HSE06 hybrid DFT predicts that WRu3AlGa in I4/mmm, no. 139 has a formation energy of -0.5 eV/atom.
DFT (PBEsol) predicts that Cu2ZrP2 in P-3m1, no. 164 has a formation energy of -0.7 eV/atom.